Calculated properties

At the QSGW with the vertex level, orthorhombic LaGaO₃ [Pnma, No. 62] (using the r²SCAN-relaxed structure) shows a calculated smallest direct gap of 7.02 eV. Experimentally, LaGaO3 (Pnma) has a band gap of 4.4 eV (orthorhombic perovskite).